r²SCAN predicts that Ru replacing Ta in ZrTaN<sub>3</sub> [Pnma] (substitution level 1/8) has a calculated gap between filled and empty levels of 0.000 eV. r²SCAN gives a neutral vacancy on the Pt sublattice (site 1 of 5) in ordered Ta<sub>0.5</sub>Nb<sub>0.5</sub>Pt<sub>7</sub> [P4/mmm] (periodic cell with 32 atoms) a mean outward shift of the defect site's first shell of neighbours of -0.032 Å and a largest shift of a host atom of 0.063 Å. r²SCAN predicts that MnAu<sub>2</sub>Ga [Fm-3m] has a net moment of 1.07 μB/atom. SevenNet-0 (machine-learned potential) predicts that CaPdMnGe<sub>2</sub> [I-4m2] has an elastic constant C44 of 17.66 GPa, a Poisson's ratio (Hill average) of 0.374, a longitudinal speed of sound in a polycrystal of 3.890 km/s, a transverse speed of sound in a polycrystal of 1.743 km/s and an elastic Debye temperature of 220.5 K.